Calculated properties

According to HSE06, LuTaSe4 (space group P2/c) has a shortest center-to-vertex distance in the Lu coordination polyhedron of 2.839 Å and a distance from lutetium to the furthest atom in its first coordination sphere of 3.042 Å.